Calculated properties

Mn3FeCo4B4 (space group Amm2) was studied in PBEsol, where its mean distance from Mn to its 15 nearest neighbours equals 2.447 Å.